{"compound": "half-Heusler LiMgP", "space_group": "F-43m", "system": "Se substituting for P, 1 in 16", "method": "DFT-r2SCAN", "remark": "doubtful", "net spin moment of the cell [μB]": 0.107, "largest spin moment on one atom [μB]": 0.001}
{"compound": "quartz-type germania", "system": "substitutional hydrogen impurity at the oxygen site, 1 in 18", "method": "DFT-PBE", "net spin moment of the cell [μB]": 1, "largest spin moment on one atom [μB]": 0.163}
{"compound": "CdZnGa4O8", "space_group": "F-43m", "system": "neutral Zn-on-Ga antisite, 28-atom cell", "method": "DFT (LDA)", "net spin moment of the cell [μB]": 0.998, "largest spin moment on one atom [μB]": 0.160}
{"compound": "Si6GeC5", "space_group": "P31m", "system": "neutral silicon vacancy defect (site 1 of 3), 36-atom cell", "method": "DFT-r2SCAN", "remark": "doubtful: the moment doesn't fit the electron count, so bands are partly filled on this k-mesh", "net spin moment of the cell [μB]": 0.532, "largest spin moment on one atom [μB]": 0.109}